{"formula": "AlCuNbPt", "sg": "F-43m", "xc": "LDA", "mean atomic volume [Å3/atom]": 14.4}